Calculated properties

a-SiBCN (8 at.% H, Si28B24N54C8H10 supercell), one CO molecule, lowest-energy site in one cell, centered 3.12 Å from the nearest atom of the pristine glass, shortest contact C–H 2.69 Å / rev-vdW-DF2 on r2SCAN+rVV10 geometries (remark: not checked against measurements; the glass is a bond-switching model; for the intact gas, which may also react with the glass) / solution energy (from the free gas, negative if bound): -0.40 eV
a-Ta2O5 with a surface OH coverage of 4.7 per nm², reaction O-H* + Ru(EtCp)2 → O-Ru(EtCp)* + EtCpH (Ru(EtCp)2 = bis(ethylcyclopentadienyl)ruthenium) at a full inhibitor layer of (dimethylamino)trimethylsilane (bound by SiMe3(NMe2) + H* → SiC3H9* + C2H7N; 3.9 per nm²), cell footprint 1.27 nm² / rev-vdW-DF2//r2SCAN+rVV10 (remark: not checked against measurements; crowded by its periodic images; from a constrained structure, not a true saddle; one patch of a glass that a learned potential made; the slab has a lower form) / activation barrier (from the adsorbed state): 6.88 eV
bare Rh(111), C atom (bonded to H, O and 2 C) of intact adsorbed iPrOH, coverage 1.01 per nm² / RPBE ΔSCF on r2SCAN+rVV10 geometries / core-level C 1s binding energy (from the Fermi level, calibrated to one measured line): 286.12 eV
gas-phase reaction WCl5 + cyclo[NHSiH2NHSiH2] → W(cyclo[NSiH2NHSiH2])Cl4 + HCl, second reactant: a molecular model of a silazane ring of two Si; surface modeled: silicon nitride / transition-state theory with Eckart tunneling on r2SCAN-D4//ωB97X-D3(BJ) (remark: not checked against measurements; a structure keeps a stray imaginary mode; overstated, as the saddle lies below the reactants; strong spin-orbit coupling is left out) / log10 of the rate constant in cm³ molecule⁻¹ s⁻¹ (100 °C, high-pressure limit): -13.0 / log10 of the rate constant in cm³ molecule⁻¹ s⁻¹ (200 °C, high-pressure limit): -13.4 / log10 of the rate constant in cm³ molecule⁻¹ s⁻¹ (300 °C, high-pressure limit): -13.7 / log10 of the rate constant in cm³ molecule⁻¹ s⁻¹ (400 °C, high-pressure limit): -13.8
dried amorphous SiO2, with strained, exposed Si and 1.4 free OH per nm², reaction MoOCl4 → MoOCl3* + Cl*, 1.45 nm² cell / optB88-vdW//r2SCAN+rVV10 (remark: not checked against measurements; one patch of a glass that a learned potential made; the slab has a lower form) / reaction energy (from the separated reactants to the adsorbed products): -2.91 eV
clean Ru(0001) surface, tetrakis(dimethylamido)hafnium adsorbed on a full inhibitor layer of hexanethiol (bound by HexSH → C6H13S* + ½ H2; 5.7 per nm²), cell footprint 1.57 nm² / rev-vdW-DF2//r2SCAN+rVV10 (remark: not checked against measurements) / molecular adsorption energy (negative if bound): -0.41 eV
Ti single atom + V_S(top) + V_S(bottom), nearest pair, in free-standing 1T-TiS2 monolayer / HSE06+rVV10 on r2SCAN+rVV10 geometries (remark: the same calculation in r2SCAN+rVV10 missed its lab check; includes a lasting relaxation of the sheet; the empty opening is metastable) / binding energy (at its deepest site, against the free atom, positive if bound): 5.03 eV / energy relative to the free atom (at the transition state for passing through): -4.04 eV / energy relative to an adatom on the pristine sheet (at its deepest site): -0.20 eV / energy relative to an adatom on the pristine sheet (at the transition state for passing through): 0.79 eV
(10-10) 180° domain wall in wurtzite Al0.667Sc0.333N, zigzag IDB*, single disorder realization, 216 sites / r2SCAN+rVV10 (remark: not checked against measurements) / wall energy: 170 mJ/m² / mean barrier for the wall to move one step, held flat: 343 mJ/m²
gas-phase reaction ZnCl(NHEt) → ZnCl(NH2) + C2H4 / CCSD(T)//PBE0-D3(BJ) (remark: not checked against measurements) / activation enthalpy at 298 K (one step): 270.9 kJ/mol
Cl/Ni(111) (single adatom) / RPBE (remark: not checked against measurements) / adsorption energy from the free atom (negative if bound): -3.165 eV
gas-phase dissociative electron attachment e⁻ + Se(tBu)Cl → SeCl⁻ + tBu / PBE0-D3(BJ)//ωB97X-D3(BJ) (remark: not checked against measurements) / thermochemical threshold energy at 0 K: 0.08 eV
ruthenium aluminide in Pm-3m, No. 221, unsupported 1.9-nm-thick nanosheet with (110) faces, made, slab of 9 atomic layers, ordered H adlayer (7.9 atoms/nm²) on the top surface, 300 K, transport along [1-10] / RPBE on rescaled r2SCAN geometries (remark: not checked against measurements; a slightly lower magnetic state may exist; for the clean film: functionals differ widely on its moments) / ratio to the clean film's ballistic conductance (along the same crystal direction): 0.902
gas-phase dissociation B(allyl)Cl2 → B(allyl)Cl + Cl / CCSD(T)//ωB97X-D3(BJ) (remark: not checked against measurements) / bond dissociation energy at 0 K: 4.60 eV
gas-phase reaction Ni(CO)3(SMe2) → Ni(CO)3 + Me2S / CCSD(T)//PBE0-D3(BJ) / bond dissociation enthalpy at 298 K: 94.5 kJ/mol
titanium disilicide in Cmcm, No. 63, off-center O on the Ti site / PBEsol (remark: not checked against measurements) / formation energy relative to that of O's most stable site (extreme Ti-rich limit, where a native defect costs no energy): 2.41 eV / formation energy relative to that of O's most stable site (extreme Si-rich limit, where a native defect costs no energy): 0.00 eV / formation energy relative to that of O's most stable site (chemical potentials midway between their two extremes): 0.52 eV
reaction CO* → C* + O* on Ni/Si-terminated NiSi(010) (axes b < a < c) / rev-vdW-DF2 (remark: this method missed its lab check) / activation barrier from the adsorbed reactant: 1.16 eV / energy of the transition state relative to the gas-phase reactant: -0.07 eV
chlorinated monoclinic HfO2(-111), with 9.2 Cl per nm², reaction Hf* + 4 Cl* + 4 HBr(g) → Hf vacancy + HfBr4(g) + 4 HCl(g) at a top Hf atom (originally bonded to 4 O and 3 Cl), 1.31 nm² cell / HSE06-D3(BJ)//r2SCAN+rVV10 (remark: r2SCAN+rVV10 missed its lab check on which materials etch; includes the strain of a crowded layer; may include a rearrangement of the surface) / overall reaction energy per atom removed: 1.79 eV
clean (110)-oriented GaAs surface, reaction Zn(CH3)2(g) → ZnCH3* + CH3* (dissociative adsorption; ZnCH3 goes to the As atom and CH3 to the Ga atom) at two bonded surface atoms (bare Ga and bare As), cell cross-section 1.35 nm² parallel to the surface / HSE06-D3(BJ)//r2SCAN+rVV10 (remark: r2SCAN+rVV10 missed its lab check on barriers; a barrierless path may exist; a lower path may exist) / activation barrier (from the adsorbed state): 0.00 eV / transition-state energy (relative to the separated reactants): -0.67 eV / reverse barrier: 0.90 eV / overall barrier (largest rise from any state to a later one): 0.00 eV
gas-phase reaction Al(acnac)3 → Al(acnac)2 + acnac, acnac: 4-methylamino-3-penten-2-onato / a collision-limit estimate on ωB97M(2)//PBE0-D3(BJ) (remark: not checked against measurements; the program warned about an electronic state) / log10 of an upper bound on the high-pressure rate constant in s⁻¹ (200 °C): -25.9 / log10 of an upper bound on the high-pressure rate constant in s⁻¹ (300 °C): -17.5 / log10 of an upper bound on the high-pressure rate constant in s⁻¹ (400 °C): -11.6
SiHMe3 adsorbed on amorphous Si3N4 with 4.3 NH2 and 4.3 NH per nm², adsorbed without dissociation, 0.86/nm² / HSE06-D3//r2SCAN+rVV10 (remark: not checked against measurements; one small patch, and a learned potential made the glass; the surface is metastable, as it has a lower form; at best metastable, as a reacted form is lower in r2SCAN+rVV10) / adsorption energy (negative if bound): -0.56 eV
scandium copper germanide Sc3Cu4Ge4 in Immm, No. 71, structure optimized with r2SCAN, axes chosen so that c > b > a / PBEsol + Boltzmann transport with a constant relaxation time (remark: the same calculation in r2SCAN missed its lab check on Hall coefficients for a constant mean free path; a component's sign depends on the scattering that is assumed; so anisotropic that a polycrystal's value can lie far from the mean) / ordinary weak-field Hall coefficient at 295 K (negative if electron-like) (field along a): 7.13 ×10⁻¹⁰ m³/C / ordinary weak-field Hall coefficient at 295 K (negative if electron-like) (field along b): -2.50 ×10⁻¹⁰ m³/C / ordinary weak-field Hall coefficient at 295 K (negative if electron-like) (field along c): 10.4 ×10⁻¹⁰ m³/C / ordinary weak-field Hall coefficient at 295 K (negative if electron-like) (averaged over directions): 5.02 ×10⁻¹⁰ m³/C
Nb4AlC3 MAX phase, geometry optimized at the r²SCAN level / r2SCAN + Boltzmann transport with a constant mean free path (remark: this method missed its lab check; so anisotropic that a polycrystal's value can lie far from the mean) / ordinary weak-field Hall coefficient at 295 K (negative if electron-like) (field along a): -12.2 ×10⁻¹⁰ m³/C / ordinary weak-field Hall coefficient at 295 K (negative if electron-like) (field along c): -3.62 ×10⁻¹⁰ m³/C / ordinary weak-field Hall coefficient at 295 K (negative if electron-like) (averaged over directions): -9.37 ×10⁻¹⁰ m³/C
clean anatase TiO2(101) surface, ordered monolayer of the thiol C18H38S (R-SH → RS* + H*, R = octadecyl, H* on a surface anion) / optB88-vdW on rev-vdW-DF2 geometries (remark: not checked against measurements; a small difference, which magnifies errors; at one density or more, not every molecule is bonded to the surface; at one density or more, protons moved, so the layer isn't quite the equation's product) / reaction energy per added molecule (on going from 3.45 to 5.17 per nm², negative if favourable): -2.7 eV
non-crystalline InGaZnO4, H atom (neighbours Zn at 1.71 Å (which has 4 O), In at 1.93 Å (6 O); nearest O at 2.53 and 2.61 Å) at interstitial H (charge -1; as H on metal; nearest metals Zn at 1.7 Å, In at 1.9 Å, Zn at 2.4 Å, In at 3.1 Å and Ga at 3.5 Å) / r2SCAN (remark: such values missed their lab check, which had only other elements; a learned potential made the glass; usually not the lowest form at this charge) / quadrupole coupling C_Q of ²H: 0.071 MHz / field-gradient asymmetry η: 0.08